Simulation summary

r2SCAN+rVV10 gives rhombohedral Al2BiSb (R3m, rhombohedral) (temperature: 300) a lattice contribution to the thermal conductivity at room temperature, maximized over direction (Boltzmann equation, r2SCAN functional) of 26.88 W m-1 K-1, a Tr(κL)/3 of the isotopically pure material at room temperature (BTE, r2SCAN functional) of 24.32 W m-1 K-1, a r2SCAN+rVV10 four-phonon scattering fraction for heat-carrying modes at room temperature of 18 %, a cutoff MFP giving half of the total lattice thermal conductivity at room temperature by the BTE with the r2SCAN meta-GGA of 147.4 nm, a phononic thermal conductivity κph parallel to the crystallographic a axis at room temperature from the BTE at the r2SCAN level of 26.88 W m-1 K-1 and a lattice contribution to the thermal conductivity along b at room temperature (Boltzmann transport, r2SCAN meta-GGA) of 26.88 W m-1 K-1.
r²SCAN predicts that Fr2GeO3 (Cmce) (temperature: 300) has a lattice contribution to the thermal conductivity at room temperature, maximized over direction (Boltzmann equation, r2SCAN functional) of 1.17 W m-1 K-1, a Tr(κL)/3 of the isotopically pure material at room temperature (BTE, r2SCAN functional) of 0.70 W m-1 K-1, a τ_4ph⁻¹/τ_tot⁻¹ for heat-carrying modes (r2SCAN-BTE, T = 300 K) of 14.6 %, a cutoff MFP giving half of the total lattice thermal conductivity at room temperature by the BTE with the r2SCAN meta-GGA of 2.6 nm, a phononic thermal conductivity κph parallel to the crystallographic a axis at room temperature from the BTE at the r2SCAN level of 1.17 W m-1 K-1 and a lattice contribution to the thermal conductivity along b at room temperature (Boltzmann transport, r2SCAN meta-GGA) of 0.49 W m-1 K-1.